MS2 run on H8N2ClF [F-43m], at 7.5 GPa finished: V/N = 7 A^3/atom
SevenNet-0 (machine-learned potential) run on Ba2Ag4Sn3P [P-4m2], +4.5% shear strain between [110] and [001] finished: ΔE vs. the undeformed cell = -0.403 meV atom⁻¹, tangential stress = 0.128 GPa
r2SCAN+rVV10 run on C10H24N2NiO6 [C2], at 3 GPa finished: total magnetic moment per atom = 0.0 μB/atom
HSE06+D3 run on ordered Sn0.8Ge0.2S0.8Se1.2 [P3m1], +2.4% uniaxial strain along [0001] finished: theoretical minimum vertical band gap = 1.080 eV, ΔE vs. the undeformed cell = 0.544 meV atom⁻¹, uniaxial stress σ (positive in tension) = 0.360 GPa
DFT-HSE06 run on intermetallic MoPd4 [R-3m] finished: formation energy from the elements = -0.1 eV per atom
DFT-PBEsol run on AlBN2 [P3m1], +0.75% biaxial strain in the (0001) plane finished: theoretical bandgap = 4.2 eV
DFT-r2SCAN run on Ga5N4P [I-4m2], +1% biaxial strain in the (001) plane finished: V/N = 13 A^3/atom
rev-vdW-DF2 run on cadmium nitride (CdN6) [P21/c], on the lattice of ZnN6 finished: effective mass of electrons = 2.15 m₀
PET-OMat-S (machine-learned potential) run on intermetallic Fe2NiAl3 [P4/mmm] finished: C44 = 127.3 GPa, Poisson's ratio (Voigt–Reuss–Hill average) = 0.271, polycrystalline longitudinal elastic wave velocity vl = 6.983 km/s, vt (polycrystal) = 3.913 km/s, Debye temperature derived from elastic moduli = 568.5 K
PET-MAD-S 1.6 (machine-learned potential) run on Pd7Cd [Fm-3m] finished: Hill-averaged shear modulus GH = 44.27 GPa, E_Hill = 121.5 GPa, C11 = 191.9 GPa, C12 = 142.6 GPa, C44 = 65.46 GPa, Poisson's ratio (Voigt–Reuss–Hill average) = 0.373
r2SCAN+D3(BJ) run on C7H6N4S [P-1], at 1 GPa finished: unit-cell parameter a = 3.693 Å, unit-cell parameter b = 8.454 Å, c lattice constant = 11.54 Å, density ρ = 1.657 g/cm^3, mean nearest-neighbor separation = 1.227 Å, distance from carbon to the closest atom in its first coordination shell = 1.087 Å
PBE0 run on CH2ClI [Pna21], +1% biaxial strain in the (001) plane finished: theoretical bandgap = 5.4 eV